Computed values

Calculations on hafnium tetrachloride (C2/c) with hybrid DFT (HSE06) yield a computed band gap of 5.06 eV. Calculations on Ba3Bi2Sb4 (C2/m) with r²SCAN+rVV10 yield an absorption cross section per particle volume (C_abs/V) for a small sphere immersed in water, 400 to 700 nm of 14 μm²/μm³ and an absorption cross section per particle volume (C_abs/V) for a small sphere immersed in water, 700 to 1350 nm of 5.5 μm²/μm³. Calculations on Ga5Sr2Ge3 (P-4m2) with DFT (r2SCAN) yield a formation enthalpy of -0.35 eV per atom. Calculations on AmHfB2O6 (R-3c) with DFT (r2SCAN) yield a computed band gap of 1.12 eV. With DFT (r2SCAN), we obtain for FeMn3AsP3 (Pm) a V_zz at the Fe nucleus of -4.37 ×10²¹ V/m², an electric field gradient asymmetry η at the iron nucleus of 0.72, a V_zz at the As nucleus of -10.1 ×10²¹ V/m², an electric field gradient asymmetry η at the arsenic nucleus of 0.31, an As quadrupolar coupling constant C_Q (absolute value) of 76.0 MHz and a max. NQR freq. (As) of 38.6 MHz. With DFT (r2SCAN), we obtain for Ga3AuSc3 (Imm2) a stiffness matrix element C44 of 60.2 GPa, a stiffness matrix element C55 of 40.9 GPa and a stiffness matrix element C66 of 79.1 GPa. Calculations on Ca6Ag5Al (Immm) with DFT (r2SCAN) yield a mean net atomic charge of Ca from Bader analysis of 1.33 e, a mean net atomic charge of Ag from Bader analysis of -1.32 e and a mean net atomic charge of Al from Bader analysis of -1.39 e. Calculations on Cu3OF5 (P-1) with DFT (r2SCAN) yield a largest local spin moment inside an integration sphere of 1.04 μ_B. With DFT (r2SCAN), we obtain for Nb6Co16Ge7 (Fm-3m) an occupation n_4d per Nb atom of 4.2, an occupied Nb 4d band center relative to the Fermi level of -2.53 eV, an occupation n_3d per Co atom of 7.9, an occupied Co 3d band center relative to the Fermi level of -2.34 eV, an occupation n_4s per Ge atom of 1.3 and an occupied Ge 4s band center relative to the Fermi level of -10.35 eV. Calculations on VTaGe4 (C2/m) with DFT (r2SCAN) yield a B_0 of 153 GPa. Calculations on MnSrRbI5 (C2/c) with r²SCAN+U+rVV10 yield a computed band gap of 3.91 eV. With r²SCAN+rVV10, we obtain for lanthanum(III) selenide (P-3m1) a formation enthalpy of -2.26 eV per atom. Experiment gives La2Se3 (cubic, I-43d) a formation enthalpy of -933 kJ/mol (298 K). With DFT (r2SCAN), we obtain for USc3Ba4O12 (Im-3m) an occupation n_5f per U atom of 2.5, an occupied U 5f band center relative to the Fermi level of -2.61 eV, an occupation n_2p per O atom of 5.0 and an occupied O 2p band center relative to the Fermi level of -1.85 eV. Calculations on Rb2AgCrCl6 (P-3m1) with hybrid DFT (HSE06) yield a maximum absolute local magnetic moment on Cr (atomic-sphere integration) of 2.79 μ_B. With DFT (r2SCAN), we obtain for Ni3Ti3GeSi2 (P-62m) an average atomic basin volume of titanium from Bader analysis of 9.9 Å3, an average atomic basin volume of nickel from Bader analysis of 13.5 Å3, an average atomic basin volume of germanium from Bader analysis of 16.1 Å3 and an average atomic basin volume of silicon from Bader analysis of 16.4 Å3. With DFT (r2SCAN), we obtain for Au3Pd12Ge (P4/mmm) a B_0 of 177 GPa.